Cu3Au-type MnPt3, Bi_Mn center, 1 of 8 replaced / rMS-RPBEl (remark: doubtful: it includes the strain energy of another functional's geometry) / substitution energy 2.33 eV
Ti5Al2C2N (No. 166), Nb_Ti center (next to 3 C), 1 of 20 replaced / SOGGA (remark: doubtful: it includes the strain energy of another functional's geometry) / substitution energy 0.28 eV
La4HfAs5 (I4), Zn substituting for As (next to 2 Hf and 4 La), 1 in 15 / DFT (PBEsol) / substitution energy 2.75 eV
Ba2LaNbO6 (C2/m), Lu substituting for Ba, 1 in 6 / SevenNet-0 (machine-learned potential) / substitution energy -0.38 eV
Au3Ag2Bi3 (P63/mcm), In substituting for Ag, 1 in 8 / PET-OMAD-S (machine-learned potential) / substitution energy -0.36 eV
BaCu4Se3 (Cmcm), Bi substituting for Se (6-fold site), 1 in 12 / N12 (remark: doubtful: it includes the strain energy of another functional's geometry) / substitution energy 1.56 eV
TiCrN2 (No. 164), vanadium-for-Cr substitution (site 2 of 2), 1 of 12 replaced / DFT (PBEsol) (remark: not the ground state; doubtful) / substitution energy -1.79 eV
KLi2SbSe4 (No. 121), Br_Se center, 1 of 16 replaced / HSE06 hybrid DFT (remark: doubtful: it includes the strain energy of another functional's geometry) / substitution energy -0.16 eV
TaMo4Se10 (No. 1), W_Mo center (site 3 of 4), 1 of 8 replaced / MACE-MPA-0 (machine-learned potential) (remark: doubtful: it includes the strain energy of another functional's geometry) / substitution energy 0.30 eV
TaCoCuAl (F-43m), Rh substituting for Co, 1 in 8 / HSE06 hybrid DFT / substitution energy -1.65 eV
Mg3HgTe4 (No. 215), Se_Te center, 1 of 16 replaced / HSE06 hybrid DFT / substitution energy -0.51 eV
tetragonal tungsten trioxide (No. 129), Re_W center, 1 of 8 replaced / DFT-LDA (remark: doubtful: it includes the strain energy of another functional's geometry) / substitution energy 1.91 eV
Al7PAs6 (No. 8), Si_P center, 1 of 5 replaced / HSE06 hybrid DFT / substitution energy 2.97 eV
aluminum nitride (No. 216), Mo_Al center, 1 of 16 replaced / DFT-LDA (remark: doubtful: it includes the strain energy of another functional's geometry) / substitution energy 5.79 eV
Na2NiH4 (No. 139), Pd_Ni center, 1 of 9 replaced / rMS-RPBEl (remark: doubtful: it includes the strain energy of another functional's geometry) / substitution energy -0.41 eV
Si3C (P-6m2), N substituting for C, 1 in 8 / BEEF-vdW / substitution energy 0.19 eV
In2Ga4Te5Se, I_Te center (site 3 of 5) in a sheet, 1 of 15 replaced / HSE06 hybrid DFT (remark: doubtful) / substitution energy 1.06 eV
beta-Ge3N4 (P63/m), Zn substituting for Ge, 1 in 18 / vdW-DF-cx (remark: doubtful: it includes the strain energy of another functional's geometry) / substitution energy 2.90 eV
MgVO2 (No. 12), Y_Mg center, 1 of 8 replaced / MS-PBEl (remark: doubtful: it includes the strain energy of another functional's geometry) / substitution energy 1.38 eV
HInO2 (No. 198), Pb_In center, 1 of 8 replaced / HSE06 hybrid DFT (remark: doubtful: it includes the strain energy of another functional's geometry) / substitution energy 2.72 eV
WFe2Ni (No. 123), Co_Fe center, 1 of 16 replaced / r2SCAN meta-GGA (remark: doubtful) / substitution energy -0.14 eV
Ta3AlC2 (P63/mmc), Li substituting for Al, 1 in 8 / PET-OMat-S (machine-learned potential) / substitution energy 1.27 eV
Sr2Ir3CuGe4 (No. 21), Si_Ge center (site 1 of 3), 1 of 12 replaced / AM05 (remark: doubtful: it includes the strain energy of another functional's geometry) / substitution energy -0.54 eV
chalcopyrite zinc germanium arsenide (No. 122), Ti_Zn center, 1 of 8 replaced / MACE-MPA-0 (machine-learned potential) / substitution energy 0.39 eV